Computed values

Zr$_2$Ti$_4$CrN$_7$ (zirconium titanium chromium nitride) (space group I4/mmm), Mn$_{\mathrm{Ti}}$ (site 1 of 2), 25% Mn | PBEsol+DMFT (remark: not the ground state) | max. long-lived d moment (PM state): 4.409 Bohr magnetons | instantaneous d-shell moment (maximum over sites): 4.484 Bohr magnetons
AlGaAsSb(100) slab (space group Pmm2), 10.5 Å film | GGA-PBEsol | ionisation energy: 4.70 eV
Zr-Co compound Zr$_2$Co (space group I4/mcm), Sc$_{\mathrm{Zr}}$, 1 in 16 | PET-OMAD-S (machine-learned potential) | substitution energy: 0.07 eV
Pt-Cd-Ag compound PtCdAg$_3$ (space group Cm) | RPA@r2SCAN | formation enthalpy: -0.11 eV per atom
Ag9Zn2Al (space group P4/mmm), neutral Ag vacancy (site 1 of 4), 24-atom cell, from the pure elements | GGA-PBEsol | ΔE$_f$: 0.81 eV
SnCd$_2$GeAs$_4$(100) slab (space group I$\bar{4}$), 6.0 Å film | HSE06 | electron affinity χ: 3.66 eV
ZrOsAs (zirconium osmium arsenide) (space group P31m) | r²SCAN (remark: doubtful: the cell's symmetry or starting geometry may have kept it from a lower structure) | mean density of states in a window of roughly ±0.4 eV centred on E$_F$: 0.458 states/eV per atom
Ir-Pt compound IrPt (space group P4/nmm), (100)-oriented surface, 9.6 Å film | r2SCAN+SOC | mean density of states in a window of roughly ±0.2 eV centred on E$_F$: 1.264 states/eV per atom
Nb$_2$Mo$_3$Si$_{10}$ (niobium molybdenum silicide) (space group Fmmm) | GGA-PBEsol | bulk modulus: 204 GPa
HgCuAgSiSe$_4$ (space group I$\bar{4}$), Cd$_{\mathrm{Hg}}$, 1 in 4 | HSE06 | calculated largest eigenvalue gap in the neighborhood of the Fermi level: 0.941 eV | calculated gap between the highest occupied and lowest unoccupied levels: 0.941 eV
Ti$_3$Zr$_3$Ge$_2$P (space group P$\bar{6}$2m), Mo$_{\mathrm{Ti}}$, 1 in 9 | GGA-PBEsol | substitution energy: 0.91 eV
InGeO$_3$ (space group P$\bar{3}$1m) | GGA-PBEsol | formation enthalpy: -1.57 eV per atom
Cd3ZnS2Te2 (space group P3m1), (11-20) surface, 8.5 Å film | N12-SX | electron affinity χ: 3.42 eV
Ti-Rh-Ni compound Ti$_6$RhNi$_5$ (space group C2/m), (100)-oriented surface, 19.1 Å film | GGA-PBEsol | mean density of states in a window of roughly ±0.2 eV centred on E$_F$: 1.157 states/eV per atom
Ca-Ir-Al-Ga compound CaIrAlGa$_5$ (space group P4mm) | r²SCAN | formation enthalpy: -0.40 eV per atom
Cr$_3$Hf$_4$C$_2$N$_5$ (space group R3m), Zr$_{\mathrm{Hf}}$ (site 3 of 4), 8.33% Zr | r²SCAN | mean density of states in a window of roughly ±0.4 eV centred on E$_F$: 0.321 states/eV per atom | spin polarization near the Fermi level: 15.28 % | net magnetic moment of the simulation cell (spin only): 19.54 Bohr magnetons | maximum spin magnetic moment on a single atom: 2.422 Bohr magnetons